formula	space group	case	method	remark	calculated band gap [eV]
cubic MgZrPtPd(1 1 0) surface	F-43m	6.9 Å film	HSE06	-	0.00
monoclinic ScVAs<sub>2</sub>O<sub>8</sub>	C2/m	-	GW (G0W0 from r2SCAN)	-	2.81
Ta3TiVC5	I4mm	(110) surface, 8.7 Å film	HSE06	-	0.00
orthorhombic MgYCo<sub>2</sub>Cu<sub>2</sub>	Imm2	-	PBEsol	-	0.00
Y3Te2S2	C2/m	(001) surface, 7.2 Å film	r2SCAN+rVV10	-	0.00
tetragonal Y<sub>2</sub>ZnAl	P4/mmm	-	HSE12+SOC	-	0.00
hexagonal ScPd<sub>6</sub>PbGe	P-6	-	HSE06	-	0.00
tetragonal RuPtNiAl<sub>3</sub>(1 1 0) surface	P4mm	4.3 Å film	HISS	-	0.00
Zn4SSe3	P3m1	(11-20) surface, 7.9 Å film	HSE06	-	3.29
monoclinic Ba<sub>2</sub>ZnSn(0 1 0) surface	P2<sub>1</sub>/m	12.0 Å film	PBEsol	doubtful: the gap is so narrow that the bands may be crossed or inverted	0.02
orthorhombic Cr<sub>3</sub>C	Pnma	-	PBEsol	-	0.00
orthorhombic ZrTiN(0 1 0) surface	Pmmn	10.3 Å film	HISS	-	0.00